{"formula": "gas-phase conversion of ZnCl2 to Zn(NH2NH)Cl via protonolysis by N2H4 with release of HCl", "xc": "ωB97X-D3(BJ)", "ΔrS(298 K, 1 bar) [J/(mol K)]": 16.1, "ΔZPE_rxn [kJ mol⁻¹]": -14.6}